Computed values

surface reaction RhCl(CO)_ads → RhCl_ads + CO_ads on Rh(111) with an O precoverage of 7.9 × 10¹⁴ atoms/cm², surface cell area 1.01 nm²
functional: rev-vdW-DF2
remark: the barrier may be too high, as the path starts above the reactants' lowest state; the layer rearranges into a higher form than its reference, and a lower one may exist; the search may have missed a lower arrangement of the layer
Rh-C distance in the transition state (breaking bond): 2.63 Å
magnitude of the transition state's imaginary frequency (rigid slab): 95 cm-1
net Bader charge on the adsorbate in the transition state: -0.15 e
zero-point correction to the forward barrier: -0.02 eV